DFT results

Crystal & Space group & Functional & CBM effective mass [mₑ] \\
\hline
ordered PbS0.5Se0.5 & Amm2 & DFT-LDA & 0.12 \\